Relaxed structures from a DFT study of an adlayer of vtms on Al/Cu-terminated θ-CuAl2(101)

They can include metastable forms and reference structures, such as a clean host or a free molecule. Learned potentials proposed many of the starting structures, and made any amorphous part.

A slab (Al64C5Cu32H12Si), relaxed in rev-vdW-DF2 with the first 40 atoms held:
114
Lattice="14.366 0 0 -5.9777 13.0633 0 0 0 25" pbc="T T F"
Al 4.841 0.175 6
Al 9.481 1.808 6
Al -0.245 3.441 6
Al 4.395 5.074 6
Al 9.035 6.707 6
Al -0.691 8.339 6
Al 3.949 9.972 6
Al 8.589 11.605 6
Cu 0.677 1.055 6.348
Cu 5.317 2.688 6.348
Cu 9.958 4.321 6.348
Cu 0.232 5.954 6.348
Cu 4.872 7.587 6.348
Cu 9.512 9.22 6.348
Cu -0.214 10.852 6.348
Cu 4.426 12.485 6.348
Al 12.49 0.901 6.696
Al 2.764 2.534 6.696
Al 7.404 4.167 6.696
Al -2.322 5.8 6.696
Al 2.318 7.433 6.696
Al 6.958 9.066 6.696
Al -2.768 10.699 6.696
Al 1.872 12.332 6.696
Al 7.045 1.556 7.896
Al 11.685 3.189 7.896
Al 1.959 4.822 7.896
Al 6.599 6.455 7.896
Al -3.127 8.088 7.896
Al 1.513 9.721 7.896
Al 6.153 11.353 7.896
Al -3.573 12.986 7.896
Cu 4.492 1.402 8.244
Cu 9.132 3.035 8.244
Cu -0.594 4.668 8.244
Cu 4.046 6.301 8.244
Cu 8.686 7.934 8.244
Cu -1.04 9.567 8.244
Cu 3.6 11.2 8.244
Cu 8.24 12.833 8.244
Al 10.04 0.651 8.58
Al 0.299 2.283 8.584
Al 4.939 3.906 8.588
Al 9.574 5.552 8.585
Al -0.123 7.175 8.604
Al 4.485 8.822 8.598
Al 9.144 10.44 8.587
Al -0.575 12.065 8.618
Al 7.373 4.151 9.75
Al 6.935 9.031 9.742
Al 1.866 12.315 9.731
Al 12.463 0.852 9.76
Al 2.746 2.456 9.754
Al -2.353 5.744 9.753
Al 2.324 7.369 9.786
Al -2.79 10.63 9.764
Cu 3.646 0.077 10.146
Cu 8.269 1.773 10.117
Cu -1.467 3.353 10.148
Cu 3.18 4.977 10.136
Cu 7.79 6.651 10.148
Cu -1.884 8.255 10.155
Cu 2.742 9.889 10.218
Cu 7.37 11.53 10.15
Al 5.702 1.589 10.475
Al 10.35 3.184 10.505
Al 0.628 4.73 10.468
Al 9.91 8.056 10.502
Al -4.886 12.924 10.504
Al 5.165 6.562 10.605
Al 0.218 9.682 10.584
Al 4.796 11.28 10.557
Al 9.94 0.616 11.629
Al -0.243 7.035 11.632
Al 9.076 10.371 11.648
Al 0.213 2.168 11.657
Al 4.865 3.893 11.65
Al 9.48 5.49 11.656
Al -0.593 12.042 11.655
Cu 7.387 0.466 11.973
Cu 12.05 1.988 12.035
Cu 2.34 3.518 12.014
Cu 6.945 5.293 12.022
Cu -2.77 6.869 12.028
Cu 1.885 8.349 12.034
Al 4.373 8.843 12.007
Cu 6.557 10.171 12.04
Cu -3.158 11.751 12.032
Al 7.409 2.922 12.338
Al 6.968 7.796 12.327
Al 2.17 11.26 12.31
Al 6.499 12.666 12.348
Al 2.768 1.164 12.357
Al 12.037 4.491 12.351
Al 2.186 5.928 12.361
Al -2.78 9.363 12.353
C 3.287 9.078 13.797
C 2.931 10.551 14.023
H 2.415 8.432 14.054
H 3.848 11.165 14.133
H 4.073 8.688 14.476
H -0.381 10.448 14.465
H 7.021 0.085 14.96
H 0.282 8.923 15.099
C 0.18 10.002 15.303
Si 1.848 10.849 15.544
C 1.59 12.694 15.802
H 8.529 0.16 15.897
H -0.443 10.106 16.206
H 1.011 12.882 16.72
H 2.842 9.024 16.944
C 2.696 10.11 17.055
H 3.685 10.566 17.217
H 2.097 10.275 17.963

A slab (Al64C5Cu32H12Si), relaxed in rev-vdW-DF2 with the first 40 atoms held:
114
Lattice="14.366 0 0 -5.9777 13.0633 0 0 0 25" pbc="T T F"
Al 4.841 0.175 6
Al 9.481 1.808 6
Al -0.245 3.441 6
Al 4.395 5.074 6
Al 9.035 6.707 6
Al -0.691 8.339 6
Al 3.949 9.972 6
Al 8.589 11.605 6
Cu 0.677 1.055 6.348
Cu 5.317 2.688 6.348
Cu 9.958 4.321 6.348
Cu 0.232 5.954 6.348
Cu 4.872 7.587 6.348
Cu 9.512 9.22 6.348
Cu -0.214 10.852 6.348
Cu 4.426 12.485 6.348
Al 12.49 0.901 6.696
Al 2.764 2.534 6.696
Al 7.404 4.167 6.696
Al -2.322 5.8 6.696
Al 2.318 7.433 6.696
Al 6.958 9.066 6.696
Al -2.768 10.699 6.696
Al 1.872 12.332 6.696
Al 7.045 1.556 7.896
Al 11.685 3.189 7.896
Al 1.959 4.822 7.896
Al 6.599 6.455 7.896
Al -3.127 8.088 7.896
Al 1.513 9.721 7.896
Al 6.153 11.353 7.896
Al -3.573 12.986 7.896
Cu 4.492 1.402 8.244
Cu 9.132 3.035 8.244
Cu -0.594 4.668 8.244
Cu 4.046 6.301 8.244
Cu 8.686 7.934 8.244
Cu -1.04 9.567 8.244
Cu 3.6 11.2 8.244
Cu 8.24 12.833 8.244
Al 10.013 0.65 8.586
Al 0.307 2.276 8.592
Al 4.928 3.922 8.591
Al 9.592 5.54 8.584
Al -0.119 7.176 8.616
Al 4.509 8.811 8.583
Al 9.138 10.446 8.588
Al -0.591 12.072 8.594
Al 7.376 4.124 9.746
Al 12.456 0.848 9.751
Al 2.754 2.487 9.774
Al -2.349 5.745 9.764
Al 2.33 7.391 9.752
Al 6.933 9.018 9.759
Al -2.785 10.649 9.76
Al 1.846 12.291 9.762
Cu 3.631 0.105 10.149
Cu 8.23 1.742 10.144
Cu -1.473 3.356 10.14
Cu 7.832 6.637 10.139
Cu -1.894 8.26 10.145
Cu 2.744 9.906 10.133
Cu 7.373 11.525 10.148
Cu 3.205 4.979 10.231
Al 10.338 3.161 10.509
Al 0.604 4.808 10.494
Al 9.923 8.059 10.508
Al 0.191 9.718 10.482
Al 4.817 11.332 10.511
Al -4.889 12.915 10.484
Al 5.605 1.686 10.63
Al 5.268 6.36 10.553
Al 0.149 2.125 11.62
Al 9.557 5.498 11.635
Al 4.42 8.738 11.643
Al -0.659 12.035 11.637
Al 9.923 0.586 11.656
Al -0.198 7.148 11.661
Al 9.056 10.363 11.664
Cu 7.398 0.369 12.02
Cu 12.017 1.977 12.031
Cu 2.173 3.528 11.99
Cu 7.077 5.265 12.022
Cu -2.72 6.879 12.037
Cu 1.887 8.558 11.997
Cu 6.524 10.153 12.034
Cu -3.19 11.744 12.03
Al 4.838 3.97 12.084
Al 7.445 2.879 12.334
Al 12.053 4.48 12.349
Al 2.343 6.188 12.335
Al 6.957 7.764 12.336
Al 6.504 12.661 12.35
Al 2.7 1.153 12.353
Al -2.759 9.371 12.354
Al 1.87 11.045 12.35
C 4.161 4.498 13.94
H 1.994 4.174 14.004
C 2.717 5.031 13.965
H 4.877 5.269 14.28
H 4.285 3.625 14.607
H 0.202 7.162 14.797
H 3.053 8.252 14.924
H -0.186 5.514 15.344
Si 2.27 5.963 15.565
C 0.439 6.397 15.554
H 4.387 7.308 15.632
C 3.309 7.524 15.71
H 0.13 6.796 16.533
H 3.138 8.009 16.683
H 2.052 3.886 16.938
C 2.629 4.821 17.018
H 3.695 4.556 17.067
H 2.357 5.303 17.97

A slab (Al64C5Cu32H12Si), relaxed in rev-vdW-DF2 with the first 40 atoms held:
114
Lattice="14.366 0 0 -5.9777 13.0633 0 0 0 25" pbc="T T F"
Al 4.841 0.175 6
Al 9.481 1.808 6
Al -0.245 3.441 6
Al 4.395 5.074 6
Al 9.035 6.707 6
Al -0.691 8.339 6
Al 3.949 9.972 6
Al 8.589 11.605 6
Cu 0.677 1.055 6.348
Cu 5.317 2.688 6.348
Cu 9.958 4.321 6.348
Cu 0.232 5.954 6.348
Cu 4.872 7.587 6.348
Cu 9.512 9.22 6.348
Cu -0.214 10.852 6.348
Cu 4.426 12.485 6.348
Al 12.49 0.901 6.696
Al 2.764 2.534 6.696
Al 7.404 4.167 6.696
Al -2.322 5.8 6.696
Al 2.318 7.433 6.696
Al 6.958 9.066 6.696
Al -2.768 10.699 6.696
Al 1.872 12.332 6.696
Al 7.045 1.556 7.896
Al 11.685 3.189 7.896
Al 1.959 4.822 7.896
Al 6.599 6.455 7.896
Al -3.127 8.088 7.896
Al 1.513 9.721 7.896
Al 6.153 11.353 7.896
Al -3.573 12.986 7.896
Cu 4.492 1.402 8.244
Cu 9.132 3.035 8.244
Cu -0.594 4.668 8.244
Cu 4.046 6.301 8.244
Cu 8.686 7.934 8.244
Cu -1.04 9.567 8.244
Cu 3.6 11.2 8.244
Cu 8.24 12.833 8.244
Al 10.021 0.653 8.584
Al 0.316 2.275 8.599
Al 4.928 3.924 8.595
Al 9.593 5.542 8.588
Al -0.127 7.168 8.619
Al 4.508 8.817 8.579
Al 9.133 10.447 8.583
Al -0.593 12.07 8.589
Al 7.377 4.139 9.727
Al 2.315 7.415 9.733
Al 1.842 12.315 9.747
Al 12.459 0.846 9.753
Al 2.76 2.473 9.771
Al -2.342 5.735 9.767
Al 6.928 9.015 9.759
Al -2.786 10.623 9.755
Cu 3.627 0.084 10.136
Cu 8.233 1.752 10.137
Cu 7.82 6.634 10.149
Cu -1.883 8.243 10.149
Cu 2.737 9.939 10.118
Cu 7.367 11.518 10.147
Cu -1.444 3.357 10.152
Cu 3.203 4.979 10.24
Al 10.355 3.159 10.501
Al 9.928 8.03 10.505
Al 0.171 9.755 10.475
Al 4.817 11.352 10.506
Al -4.906 12.896 10.467
Al 5.586 1.703 10.64
Al 0.656 4.792 10.575
Al 5.249 6.362 10.571
Al 0.189 2.135 11.632
Al 9.53 5.475 11.649
Al 4.414 8.778 11.618
Al -0.665 12.063 11.644
Al 9.924 0.594 11.658
Al -0.149 7.148 11.675
Al 9.047 10.336 11.66
Cu 7.391 0.4 12.013
Cu 12.035 1.973 12.028
Cu 2.304 3.457 12.014
Cu 7.019 5.281 12.041
Cu -2.711 6.857 12.036
Cu 1.856 8.636 11.973
Cu 6.518 10.156 12.035
Cu -3.193 11.692 12.014
Al 4.843 3.96 12.161
Al 2.634 1.048 12.344
Al 7.474 2.915 12.289
Al 2.61 6.36 12.301
Al 6.951 7.772 12.35
Al 1.876 11.092 12.341
Al 12.047 4.469 12.353
Al -2.765 9.336 12.357
Al 6.508 12.659 12.351
C 3.762 4.216 13.907
H 2.836 3.578 13.969
C 3.332 5.688 14.039
H 4.186 6.347 14.28
H 5.79 1.562 14.456
H 2.573 5.841 14.827
H 6.942 4.538 15.05
H 4.204 1.138 15.137
C 5.102 1.758 15.295
Si 4.654 3.578 15.469
C 6.181 4.611 15.84
H 5.927 5.676 15.962
H 5.593 1.398 16.214
H 2.525 3.176 16.723
H 6.638 4.269 16.783
C 3.45 3.745 16.91
H 3.171 4.794 17.089
H 3.899 3.356 17.837

A slab (Al64C5Cu32H12Si), relaxed in rev-vdW-DF2 with the first 40 atoms held:
114
Lattice="14.366 0 0 -5.9777 13.0633 0 0 0 25" pbc="T T F"
Al 4.841 0.175 6
Al 9.481 1.808 6
Al -0.245 3.441 6
Al 4.395 5.074 6
Al 9.035 6.707 6
Al -0.691 8.339 6
Al 3.949 9.972 6
Al 8.589 11.605 6
Cu 0.677 1.055 6.348
Cu 5.317 2.688 6.348
Cu 9.958 4.321 6.348
Cu 0.232 5.954 6.348
Cu 4.872 7.587 6.348
Cu 9.512 9.22 6.348
Cu -0.214 10.852 6.348
Cu 4.426 12.485 6.348
Al 12.49 0.901 6.696
Al 2.764 2.534 6.696
Al 7.404 4.167 6.696
Al -2.322 5.8 6.696
Al 2.318 7.433 6.696
Al 6.958 9.066 6.696
Al -2.768 10.699 6.696
Al 1.872 12.332 6.696
Al 7.045 1.556 7.896
Al 11.685 3.189 7.896
Al 1.959 4.822 7.896
Al 6.599 6.455 7.896
Al -3.127 8.088 7.896
Al 1.513 9.721 7.896
Al 6.153 11.353 7.896
Al -3.573 12.986 7.896
Cu 4.492 1.402 8.244
Cu 9.132 3.035 8.244
Cu -0.594 4.668 8.244
Cu 4.046 6.301 8.244
Cu 8.686 7.934 8.244
Cu -1.04 9.567 8.244
Cu 3.6 11.2 8.244
Cu 8.24 12.833 8.244
Al 10.014 0.65 8.586
Al 0.308 2.276 8.593
Al 4.928 3.922 8.591
Al 9.592 5.54 8.585
Al -0.119 7.175 8.616
Al 4.509 8.81 8.583
Al 9.138 10.446 8.588
Al -0.591 12.072 8.594
Al 7.376 4.124 9.746
Al 12.456 0.848 9.752
Al 2.754 2.487 9.773
Al -2.349 5.745 9.765
Al 2.33 7.391 9.752
Al 6.933 9.018 9.759
Al -2.785 10.648 9.76
Al 1.846 12.291 9.761
Cu 3.631 0.105 10.149
Cu 8.231 1.741 10.144
Cu -1.472 3.356 10.14
Cu 7.832 6.637 10.139
Cu -1.893 8.26 10.145
Cu 2.744 9.906 10.133
Cu 7.373 11.524 10.148
Cu 3.205 4.979 10.23
Al 10.338 3.161 10.509
Al 0.604 4.809 10.495
Al 9.923 8.059 10.508
Al 0.191 9.718 10.482
Al 4.818 11.332 10.511
Al -4.889 12.915 10.484
Al 5.606 1.685 10.628
Al 5.268 6.36 10.553
Al 0.149 2.125 11.621
Al 9.557 5.498 11.635
Al 4.42 8.738 11.643
Al -0.659 12.035 11.637
Al 9.923 0.586 11.656
Al -0.197 7.148 11.662
Al 9.056 10.362 11.664
Cu 7.398 0.369 12.02
Cu 12.017 1.976 12.03
Cu 2.173 3.528 11.989
Cu 7.077 5.264 12.022
Cu -2.719 6.879 12.038
Cu 1.887 8.558 11.997
Cu 6.524 10.153 12.034
Cu -3.19 11.743 12.03
Al 4.838 3.967 12.08
Al 7.446 2.878 12.333
Al 12.053 4.48 12.349
Al 2.35 6.189 12.335
Al 6.957 7.764 12.336
Al 6.504 12.661 12.35
Al 2.699 1.153 12.353
Al -2.759 9.371 12.354
Al 1.87 11.044 12.35
C 4.164 4.489 13.939
H 1.993 4.186 14.011
C 2.725 5.036 13.968
H 4.887 5.251 14.284
H 4.279 3.61 14.6
H 0.251 7.214 14.808
H 3.115 8.252 14.916
H -0.165 5.572 15.357
Si 2.3 5.978 15.567
C 0.476 6.444 15.564
H 4.439 7.287 15.616
C 3.366 7.521 15.701
H 0.179 6.849 16.544
H 3.21 8.011 16.675
H 2.055 3.909 16.949
C 2.648 4.834 17.021
H 3.71 4.551 17.064
H 2.392 5.324 17.973

A slab (Al64C10Cu32H24Si2), relaxed in rev-vdW-DF2 with the first 40 atoms held:
132
Lattice="14.366 0 0 -5.9777 13.0633 0 0 0 25" pbc="T T F"
Al 4.841 0.175 6
Al 9.481 1.808 6
Al -0.245 3.441 6
Al 4.395 5.074 6
Al 9.035 6.707 6
Al -0.691 8.339 6
Al 3.949 9.972 6
Al 8.589 11.605 6
Cu 0.677 1.055 6.348
Cu 5.317 2.688 6.348
Cu 9.958 4.321 6.348
Cu 0.232 5.954 6.348
Cu 4.872 7.587 6.348
Cu 9.512 9.22 6.348
Cu -0.214 10.852 6.348
Cu 4.426 12.485 6.348
Al 12.49 0.901 6.696
Al 2.764 2.534 6.696
Al 7.404 4.167 6.696
Al -2.322 5.8 6.696
Al 2.318 7.433 6.696
Al 6.958 9.066 6.696
Al -2.768 10.699 6.696
Al 1.872 12.332 6.696
Al 7.045 1.556 7.896
Al 11.685 3.189 7.896
Al 1.959 4.822 7.896
Al 6.599 6.455 7.896
Al -3.127 8.088 7.896
Al 1.513 9.721 7.896
Al 6.153 11.353 7.896
Al -3.573 12.986 7.896
Cu 4.492 1.402 8.244
Cu 9.132 3.035 8.244
Cu -0.594 4.668 8.244
Cu 4.046 6.301 8.244
Cu 8.686 7.934 8.244
Cu -1.04 9.567 8.244
Cu 3.6 11.2 8.244
Cu 8.24 12.833 8.244
Al 10.024 0.66 8.573
Al 0.292 2.272 8.594
Al 4.918 3.917 8.588
Al 9.575 5.551 8.583
Al -0.105 7.172 8.629
Al 4.499 8.829 8.588
Al 9.128 10.444 8.583
Al -0.59 12.067 8.62
Al 2.751 2.445 9.748
Al 7.367 4.167 9.716
Al 6.93 9.031 9.74
Al 1.858 12.347 9.712
Al 12.445 0.846 9.752
Al -2.353 5.731 9.767
Al 2.363 7.418 9.758
Al -2.798 10.615 9.753
Cu 3.629 0.073 10.14
Cu 8.224 1.793 10.111
Cu 7.776 6.657 10.148
Cu -1.894 8.244 10.143
Cu 7.346 11.525 10.149
Cu -1.475 3.349 10.153
Cu 3.195 4.95 10.203
Cu 2.726 9.937 10.171
Al 10.335 3.183 10.496
Al 0.616 4.707 10.521
Al 9.905 8.04 10.497
Al 0.177 9.752 10.536
Al 4.782 11.308 10.545
Al -4.907 12.877 10.459
Al 5.566 1.762 10.595
Al 5.138 6.483 10.641
Al 9.897 0.627 11.623
Al 0.148 2.089 11.641
Al 9.474 5.485 11.648
Al -0.246 7.094 11.636
Al 9.038 10.34 11.655
Al -0.63 12.087 11.654
Al 4.323 8.834 11.909
Cu 7.331 0.505 11.957
Cu 12.001 1.981 12.034
Cu 2.267 3.41 11.979
Cu 6.954 5.315 12.022
Cu -2.77 6.853 12.031
Cu 1.817 8.507 11.976
Cu 6.511 10.175 12.038
Cu -3.181 11.681 12.014
Al 4.79 4.008 12.148
Al 2.265 6.106 12.222
Al 2.611 1.022 12.344
Al 7.438 2.966 12.283
Al 6.909 7.802 12.327
Al 2.092 11.291 12.28
Al 6.477 12.67 12.347
Al 11.993 4.47 12.363
Al -2.795 9.324 12.358
C 3.186 9.07 13.715
H 2.791 3.515 13.947
C 3.663 4.223 13.882
C 2.953 10.566 13.941
H 3.922 11.109 13.935
C 3.116 5.66 13.979
H 2.294 8.483 14.035
H 3.93 6.387 14.148
H 3.989 8.639 14.346
H 5.71 1.641 14.483
H -0.275 11.254 14.741
H 2.391 5.785 14.803
H 6.856 4.644 15.026
H 7.901 0.385 15.061
H 0.089 9.547 15.086
H 4.144 1.223 15.217
C 5.043 1.853 15.335
C 0.248 10.58 15.44
Si 4.575 3.672 15.461
Si 2.082 11.001 15.558
C 6.078 4.75 15.797
H 5.802 5.816 15.846
C 2.325 12.837 15.886
H 9.373 0.013 15.989
H 5.56 1.523 16.25
H -0.246 10.672 16.42
H 2.448 3.291 16.729
H 7.797 0.087 16.813
H 6.523 4.479 16.768
H 2.693 8.917 16.811
C 3.374 3.863 16.903
C 2.847 9.997 16.958
H 3.931 10.175 17.028
H 3.095 4.915 17.068
H 3.826 3.49 17.835
H 2.399 10.267 17.927

A slab (Al64C10Cu32H24Si2), relaxed in rev-vdW-DF2 with the first 40 atoms held:
132
Lattice="14.366 0 0 -5.9777 13.0633 0 0 0 25" pbc="T T F"
Al 4.841 0.175 6
Al 9.481 1.808 6
Al -0.245 3.441 6
Al 4.395 5.074 6
Al 9.035 6.707 6
Al -0.691 8.339 6
Al 3.949 9.972 6
Al 8.589 11.605 6
Cu 0.677 1.055 6.348
Cu 5.317 2.688 6.348
Cu 9.958 4.321 6.348
Cu 0.232 5.954 6.348
Cu 4.872 7.587 6.348
Cu 9.512 9.22 6.348
Cu -0.214 10.852 6.348
Cu 4.426 12.485 6.348
Al 12.49 0.901 6.696
Al 2.764 2.534 6.696
Al 7.404 4.167 6.696
Al -2.322 5.8 6.696
Al 2.318 7.433 6.696
Al 6.958 9.066 6.696
Al -2.768 10.699 6.696
Al 1.872 12.332 6.696
Al 7.045 1.556 7.896
Al 11.685 3.189 7.896
Al 1.959 4.822 7.896
Al 6.599 6.455 7.896
Al -3.127 8.088 7.896
Al 1.513 9.721 7.896
Al 6.153 11.353 7.896
Al -3.573 12.986 7.896
Cu 4.492 1.402 8.244
Cu 9.132 3.035 8.244
Cu -0.594 4.668 8.244
Cu 4.046 6.301 8.244
Cu 8.686 7.934 8.244
Cu -1.04 9.567 8.244
Cu 3.6 11.2 8.244
Cu 8.24 12.833 8.244
Al 10.025 0.66 8.573
Al 0.292 2.272 8.594
Al 4.918 3.918 8.587
Al 9.576 5.551 8.583
Al -0.105 7.172 8.629
Al 4.499 8.829 8.588
Al 9.129 10.444 8.584
Al -0.59 12.068 8.62
Al 2.752 2.445 9.748
Al 7.368 4.168 9.715
Al 6.93 9.032 9.739
Al 1.858 12.347 9.712
Al 12.445 0.846 9.752
Al -2.353 5.732 9.767
Al 2.363 7.418 9.758
Al -2.797 10.616 9.753
Cu 3.629 0.074 10.14
Cu 8.225 1.793 10.11
Cu 7.777 6.658 10.148
Cu -1.894 8.245 10.143
Cu 7.346 11.526 10.149
Cu -1.474 3.349 10.153
Cu 3.196 4.95 10.203
Cu 2.727 9.938 10.17
Al 10.335 3.183 10.496
Al 0.616 4.708 10.521
Al 9.906 8.041 10.497
Al 0.177 9.752 10.536
Al 4.782 11.309 10.545
Al -4.906 12.879 10.46
Al 5.565 1.763 10.595
Al 5.139 6.485 10.64
Al 9.896 0.628 11.623
Al 0.148 2.091 11.643
Al 9.475 5.486 11.648
Al -0.246 7.095 11.636
Al 9.039 10.341 11.655
Al -0.631 12.088 11.655
Al 4.324 8.835 11.909
Cu 7.331 0.506 11.956
Cu 12.001 1.982 12.034
Cu 2.267 3.411 11.978
Cu 6.956 5.316 12.02
Cu -2.769 6.854 12.031
Cu 1.818 8.507 11.976
Cu 6.511 10.176 12.038
Cu -3.181 11.683 12.014
Al 4.792 4.011 12.149
Al 2.265 6.107 12.223
Al 2.615 1.025 12.346
Al 7.44 2.967 12.281
Al 6.911 7.803 12.327
Al 2.085 11.29 12.279
Al 6.477 12.671 12.347
Al 11.994 4.471 12.363
Al -2.793 9.325 12.358
C 3.189 9.073 13.715
C 3.675 4.233 13.887
C 2.95 10.568 13.94
H 3.917 11.114 13.933
H 2.809 3.52 13.957
C 3.121 5.667 13.979
H 2.3 8.482 14.037
H 3.931 6.399 14.143
H 3.994 8.646 14.345
H 5.711 1.652 14.493
H -0.282 11.214 14.741
H 2.396 5.793 14.804
H 6.893 4.638 15.009
H 7.858 0.38 15.055
H 0.106 9.516 15.101
H 4.155 1.25 15.255
C 5.058 1.876 15.353
C 0.251 10.554 15.445
Si 4.601 3.7 15.464
Si 2.079 11 15.558
C 6.114 4.773 15.773
H 5.847 5.842 15.79
C 2.3 12.841 15.877
H 9.346 0.032 15.965
H 5.588 1.554 16.264
H -0.244 10.647 16.425
H 7.78 0.087 16.809
H 2.486 3.352 16.762
H 6.553 4.526 16.753
H 2.727 8.93 16.816
C 3.419 3.916 16.918
C 2.862 10.013 16.96
H 3.944 10.21 17.027
H 3.154 4.973 17.076
H 3.881 3.548 17.848
H 2.411 10.279 17.929

A slab (Al64C10Cu32H24Si2), relaxed in rev-vdW-DF2 with the first 40 atoms held:
132
Lattice="14.366 0 0 -5.9777 13.0633 0 0 0 25" pbc="T T F"
Al 4.841 0.175 6
Al 9.481 1.808 6
Al -0.245 3.441 6
Al 4.395 5.074 6
Al 9.035 6.707 6
Al -0.691 8.339 6
Al 3.949 9.972 6
Al 8.589 11.605 6
Cu 0.677 1.055 6.348
Cu 5.317 2.688 6.348
Cu 9.958 4.321 6.348
Cu 0.232 5.954 6.348
Cu 4.872 7.587 6.348
Cu 9.512 9.22 6.348
Cu -0.214 10.852 6.348
Cu 4.426 12.485 6.348
Al 12.49 0.901 6.696
Al 2.764 2.534 6.696
Al 7.404 4.167 6.696
Al -2.322 5.8 6.696
Al 2.318 7.433 6.696
Al 6.958 9.066 6.696
Al -2.768 10.699 6.696
Al 1.872 12.332 6.696
Al 7.045 1.556 7.896
Al 11.685 3.189 7.896
Al 1.959 4.822 7.896
Al 6.599 6.455 7.896
Al -3.127 8.088 7.896
Al 1.513 9.721 7.896
Al 6.153 11.353 7.896
Al -3.573 12.986 7.896
Cu 4.492 1.402 8.244
Cu 9.132 3.035 8.244
Cu -0.594 4.668 8.244
Cu 4.046 6.301 8.244
Cu 8.686 7.934 8.244
Cu -1.04 9.567 8.244
Cu 3.6 11.2 8.244
Cu 8.24 12.833 8.244
Al 10.024 0.66 8.574
Al 0.292 2.272 8.594
Al 4.918 3.917 8.588
Al 9.575 5.551 8.583
Al -0.105 7.171 8.629
Al 4.499 8.829 8.588
Al 9.128 10.443 8.583
Al -0.59 12.067 8.62
Al 2.751 2.445 9.748
Al 7.367 4.167 9.717
Al 6.93 9.031 9.74
Al 1.858 12.347 9.712
Al 12.445 0.846 9.752
Al -2.353 5.731 9.767
Al 2.363 7.418 9.757
Al -2.798 10.615 9.752
Cu 3.629 0.073 10.14
Cu 8.224 1.792 10.111
Cu 7.776 6.657 10.148
Cu -1.894 8.244 10.143
Cu 7.346 11.525 10.149
Cu -1.475 3.349 10.153
Cu 3.195 4.95 10.202
Cu 2.726 9.937 10.171
Al 10.335 3.182 10.496
Al 0.616 4.707 10.521
Al 9.905 8.039 10.497
Al 0.177 9.752 10.536
Al 4.781 11.308 10.545
Al -4.907 12.876 10.459
Al 5.565 1.761 10.594
Al 5.138 6.484 10.64
Al 9.896 0.627 11.623
Al 0.147 2.089 11.641
Al 9.473 5.485 11.648
Al -0.247 7.094 11.636
Al 9.037 10.34 11.655
Al -0.631 12.088 11.654
Al 4.322 8.834 11.909
Cu 7.33 0.505 11.957
Cu 12.001 1.981 12.034
Cu 2.267 3.409 11.979
Cu 6.954 5.315 12.022
Cu -2.77 6.853 12.031
Cu 1.817 8.506 11.976
Cu 6.51 10.175 12.038
Cu -3.182 11.681 12.014
Al 4.79 4.008 12.147
Al 2.265 6.106 12.221
Al 2.611 1.022 12.343
Al 7.436 2.966 12.283
Al 6.908 7.802 12.327
Al 2.085 11.289 12.28
Al 6.475 12.67 12.348
Al 11.992 4.47 12.363
Al -2.795 9.323 12.358
C 3.186 9.069 13.714
H 2.788 3.517 13.945
C 3.661 4.223 13.881
C 2.946 10.563 13.942
H 3.912 11.111 13.94
C 3.117 5.661 13.977
H 2.297 8.478 14.035
H 3.932 6.387 14.144
H 3.991 8.642 14.344
H 5.688 1.63 14.481
H -0.29 11.204 14.73
H 2.393 5.788 14.803
H 6.864 4.616 15.031
H 7.853 0.37 15.062
H 0.096 9.505 15.09
H 4.123 1.224 15.222
C 5.026 1.847 15.336
C 0.24 10.542 15.436
Si 4.571 3.67 15.46
Si 2.067 10.989 15.558
C 6.082 4.738 15.795
H 5.815 5.806 15.829
C 2.284 12.828 15.886
H 9.329 0.019 15.989
H 5.545 1.516 16.249
H -0.259 10.635 16.414
H 2.441 3.308 16.728
H 7.752 0.07 16.814
H 6.517 4.473 16.772
H 2.708 8.913 16.811
C 3.372 3.871 16.902
C 2.845 9.996 16.959
H 3.927 10.19 17.029
H 3.103 4.925 17.068
H 3.821 3.492 17.834
H 2.393 10.259 17.928
